Calculated properties

Q: What does TASK on r2SCAN geometries give for vanadium-doped R3m InGaZnO₄ with a dopant concentration of 1.4×10²¹ cm⁻³ (11.1% of the zinc sites) (crystal with Ga and Zn in separate layers, periodic array of neutral dopants, at the undoped r2SCAN lattice, no spin-orbit coupling) (remark: not checked against measurements)?
A: The atom-projected weight of V at the conduction band edge E_C is 0.5 % and the conduction band edge spin splitting (minority minus majority) is 0.026 eV.